Simulation summary

According to r²SCAN+rVV10//rev-vdW-DF2, the dissociation of adsorbed H2 into 2 adsorbed H atoms on Ru(0001) at an EtCp coverage of 1.3 nm⁻² (slab cell with a surface area of 1.59 nm²) (remark: the same calculation in rev-vdW-DF2 missed its lab check on clean surfaces' barriers; an adsorbed state may be short-lived) has an activation barrier from the adsorbed reactant of 0.02 eV.
At the RPBE//rev-vdW-DF2 level, the reaction MoH2Cp2* → MoHCp2* + H* on Si-terminated Mo3Si(110) (remark: the reactant is unbound in this method, so this means little) shows an activation barrier from the adsorbed reactant of 0.25 eV.
At the optB88-vdW//rev-vdW-DF2 level, RhCl(PF3)2(a) → RhCl(PF3)(a) + PF3(a) on hydrogen-precovered rhodium (111) at 5.1 H nm⁻² (slab cell with a surface area of 1.57 nm²) (remark: the same calculation in rev-vdW-DF2 missed its lab check on clean surfaces' barriers; it may split as it lands) shows an activation barrier from the adsorbed reactant of 0.28 eV.
At the RPBE//rev-vdW-DF2 level, the reaction Al(C2H5)2(EtCp)* → Al(C2H5)2* + (EtCp)* on Al/Ni-terminated NiAl(110) (remark: a bond is so stretched that an adsorbate may be little more than its pieces; only an estimate, as no saddle converged; the reactant is unbound in this method, so this means little) shows an activation barrier from the adsorbed reactant of 0.50 eV.
At the optB88-vdW//rev-vdW-DF2 level, the reaction Si2Cl6* → 2 SiCl3* on Si-terminated hexagonal MoSi2(10-11) (remark: the same calculation in rev-vdW-DF2 missed its lab check; a lower path, on which other bonds change too, may exist; only an estimate, as no saddle converged) shows an activation barrier from the adsorbed reactant of 1.35 eV and an energy of the transition state relative to the gas-phase reactant of 0.63 eV.
At the optB88-vdW//rev-vdW-DF2 level, C6H6* dissociation to cyclo[CCHCHCHCHCH]* and H* over Ir(111) (remark: the same calculation in rev-vdW-DF2 missed its lab check) shows an activation barrier from the adsorbed reactant of 1.29 eV and an energy of the transition state relative to the gas-phase reactant of -0.75 eV.
At the rev-vdW-DF2 level, the reaction Sc(C2H5)Br2* → ScBr2* + C2H5* on Al/Sc-terminated Al3Sc(111) (remark: this method missed its lab check) shows an activation barrier from the adsorbed reactant of 0.53 eV.
At the r²SCAN+rVV10//rev-vdW-DF2 level, the reaction AlH2(CH3CH(CH3)O)* → AlH(CH3CH(CH3)O)* + H* on Al-terminated γ-TiAl(110) (remark: the same calculation in rev-vdW-DF2 missed its lab check; the saddle has no imaginary mode on a rigid slab; the slab's lower magnetic state isn't used) shows an activation barrier from the adsorbed reactant of 0.05 eV and an energy of the transition state relative to the gas-phase reactant of -2.62 eV.
At the RPBE//rev-vdW-DF2 level, CHCHCCH* → CHCHC* + CH* on the Ni/Si-terminated NiSi(010) surface (b < a < c) (remark: a much lower path may exist) shows an activation barrier from the adsorbed reactant of 1.90 eV.
According to RPBE//rev-vdW-DF2, the reaction TiCpCl* → TiCl* + (Cp)* on Si-terminated C54-TiSi2(111) (remark: the saddle is mainly another motion than the bond's breaking) has an activation barrier from the adsorbed reactant of 1.20 eV.
According to optB88-vdW//rev-vdW-DF2, *Nb(CO)3 → *Nb(CO)2 + *CO on the Si-terminated (10-12) facet of NbSi2 (remark: the same calculation in rev-vdW-DF2 missed its lab check) has an activation barrier from the adsorbed reactant of 0.30 eV.
At the optB88-vdW//rev-vdW-DF2 level, CCN* → CN* + C* on the Al-terminated θ-CuAl2 (001) surface (remark: the same calculation in rev-vdW-DF2 missed its lab check; the surface itself rearranges) shows an activation barrier from the adsorbed reactant of 1.95 eV.